| Crystal | Space group | System | Theory | Remark | Result | observed |
|---|---|---|---|---|---|---|
| Bi$_2$PdO$_4$ | P4/ncc, No. 130 | free holes | HSE06 with spin–orbit coupling | - | Seebeck coefficient at 300 K (doping 1e+18 per cm³) 697 μV/K; Seebeck coefficient at 300 K (doping 1e+19 per cm³) 499 μV/K; Seebeck coefficient at 300 K (doping 1e+20 per cm³) 298 μV/K; Seebeck coefficient at 300 K (doping 1e+21 per cm³) 81 μV/K | - |
| Nb$_4$AlC$_3$ | P6$_3$/mmc, No. 194 | free holes | r²SCAN with spin–orbit coupling | The undoped crystal's own electrons and holes change the coefficient by 10 μV/K or more up to 10²¹ per cm³ at 300 K, up to 10²¹ at 600 K and up to 10²¹ at 900 K, and the second set's often at heavier doping and lower temperature too. Those values, of which some even have their sign reversed, hang on the overlap, and on giving electrons and holes the same relaxation time. r2SCAN can close a real gap. HSE06 gives these bands no gap | Seebeck coefficient at 300 K (doping 1e+18 per cm³) -13 μV/K; Seebeck coefficient at 300 K (doping 1e+19 per cm³) -13 μV/K; Seebeck coefficient at 300 K (doping 1e+20 per cm³) -13 μV/K; Seebeck coefficient at 300 K (doping 1e+21 per cm³) -14 μV/K | - |
| Rb2Tl2PdO6 | C2/m | - | r²SCAN | - | rms displacement at 298 K (Rb, a) 0.134 Å; rms displacement at 298 K (Rb, b) 0.144 Å; rms displacement at 298 K (Rb, c) 0.109 Å; rms displacement at 298 K (Tl, a) 0.072 Å; rms displacement at 298 K (Tl, b) 0.071 Å; rms displacement at 298 K (Tl, c) 0.103 Å | - |
| CrCl3 | C2/m | - | r²SCAN+U+rVV10 | - | highest phonon frequency 395 cm-1; highest longitudinal phonon frequency at gamma 389 cm-1; mean phonon frequency 218 cm-1; Debye temperature of the mean phonon frequency 419 K; widest phonon gap 19 cm-1; zero point energy 40.6 meV/atom | CrCl3 (phase not stated): Debye temperature 100 K (calorimetric, Debye fit near T = 0.3 theta) |
| CaRh$_2$Si$_2$ | I4/mmm, No. 139 | - | HSE06 with spin–orbit coupling | - | undoped conductivity over relaxation time (a, 300 K) 400 ×10¹⁸ per Ω m s; undoped conductivity over relaxation time (a, 600 K) 400 ×10¹⁸ per Ω m s; undoped conductivity over relaxation time (a, 900 K) 400 ×10¹⁸ per Ω m s; undoped conductivity over relaxation time (c, 300 K) 750 ×10¹⁸ per Ω m s; undoped conductivity over relaxation time (c, 600 K) 750 ×10¹⁸ per Ω m s; undoped conductivity over relaxation time (c, 900 K) 740 ×10¹⁸ per Ω m s | - |
| ZrSnTe$_4$ | Cmc2$_1$, No. 36 | - | r²SCAN+rVV10 and r²SCAN | - | electron Frohlich coupling 0.317; electron polaron binding 4.9 meV; electron polaron mass 0.42 m_e; hole Frohlich coupling 0.404; hole polaron binding 6.3 meV; hole polaron mass 0.49 m_e | - |
| Mg$_3$PtO$_2$(BO$_3$)$_2$ | C2/m, No. 12 | - | r²SCAN | - | highest phonon frequency 1549 cm-1; highest longitudinal phonon frequency at gamma 1501 cm-1; mean phonon frequency 512 cm-1; Debye temperature of the mean phonon frequency 983 K; widest phonon gap 169 cm-1; zero point energy 95.3 meV/atom | - |
| silicon ditelluride (SiTe$_2$) | P2$_1$/c, No. 14 | free holes | HSE06 with spin–orbit coupling | - | Seebeck coefficient at 600 K (doping 1e+18 per cm³) 530 μV/K; Seebeck coefficient at 600 K (doping 1e+19 per cm³) 337 μV/K; Seebeck coefficient at 600 K (doping 1e+20 per cm³) 179 μV/K; Seebeck coefficient at 600 K (doping 1e+21 per cm³) 92 μV/K | - |
| TaMnCoAl | F$\bar{4}$3m, No. 216 | evaluated at temperature T = 300 K | r²SCAN | - | lattice thermal conductivity 27 W/(m K); isotopically pure lattice thermal conductivity 27 W/(m K); lattice thermal conductivity in 100 nm grains 12 W/(m K); lattice thermal diffusivity 9.4 mm²/s; isochoric heat capacity 2.85 MJ/(m³ K); heat capacity weighted anharmonic linewidth percent of frequency 0.42 | - |
| Te2O3F2 | P-1 | electrons | HSE06 with spin–orbit coupling | - | Seebeck coefficient at 300 K (doping 1e+18 per cm³) -561 μV/K; Seebeck coefficient at 300 K (doping 1e+19 per cm³) -364 μV/K; Seebeck coefficient at 300 K (doping 1e+20 per cm³) -184 μV/K; Seebeck coefficient at 300 K (doping 1e+21 per cm³) -65 μV/K | - |
| dysprosium orthoaluminate (DyAlO$_3$) | Pnma, No. 62 | electron carriers | r²SCAN with spin–orbit coupling | - | Seebeck coefficient at 900 K (doping 1e+18 per cm³) -744 μV/K; Seebeck coefficient at 900 K (doping 1e+19 per cm³) -546 μV/K; Seebeck coefficient at 900 K (doping 1e+20 per cm³) -349 μV/K; Seebeck coefficient at 900 K (doping 1e+21 per cm³) -167 μV/K | - |
| ilmenite CdSnO3 | R-3 | holes | HSE06 with spin–orbit coupling | - | highest power factor over relaxation time (300 K) 33 ×10¹⁰ W/(m K² s); highest power factor over relaxation time (600 K) 39 ×10¹⁰ W/(m K² s); highest power factor over relaxation time (900 K) 42 ×10¹⁰ W/(m K² s) | - |